Simulation summary

pyrite-type ruthenia by optB88-vdW -> Ru spin moment 0.00 μ_B